* Eu-Pt-Cu-Al compound Eu2PtCuAl4 [Amm2]: HSE06 hybrid DFT density of states within about 0.2 eV of the Fermi level 0.398 states/eV per atom, spin polarisation near the Fermi level -0.56 %, largest spin moment on one atom 6.981 μB
* La3RhTe2 (lanthanum rhodium telluride) [I4/mmm], using the La3RhSe2 cell parameters: HSEsol+SOC density of states within about 0.2 eV of the Fermi level 0.562 states/eV per atom